Calculated properties

Cu11 Ga3 in Amm2, no. 38 | r²SCAN | ⟨q_Bader⟩(Cu): -0.07 e | ⟨q_Bader⟩(Ga): 0.24 e
C8H9NS in P21/c | r²SCAN+rVV10 | ⟨q_Bader⟩(C): 0.00 e | ⟨q_Bader⟩(H): 0.14 e | ⟨q_Bader⟩(N): -1.28 e | ⟨q_Bader⟩(S): -0.02 e
C30H24Cl2CuN4O2 in P-1, no. 2 | r²SCAN+rVV10 | ⟨q_Bader⟩(N): -1.30 e | ⟨q_Bader⟩(H): 0.08 e | ⟨q_Bader⟩(Cu): 1.07 e | ⟨q_Bader⟩(C): 0.20 e | ⟨q_Bader⟩(O): -1.20 e | ⟨q_Bader⟩(Cl): -0.65 e
B1 Pd3 in P6322, no. 182 | r²SCAN | ⟨q_Bader⟩(Pd): -0.10 e | ⟨q_Bader⟩(B): 0.29 e